First-principles data

## ordered TiGe$_{0.5}$Si$_{0.5}$ (space group P2$_1$/m, No. 11)
r2SCAN results
ΔH$_f$: -0.71 eV/atom

## Hf$_2$Cr$_2$C$_3$ (space group C2/m, No. 12)
r2SCAN results
ΔH$_f$: -0.57 eV/atom